monoclinic Cs2K3NaI6 (C2/m) by r2SCAN+rVV10 -> ΔEf -1.65 eV per atom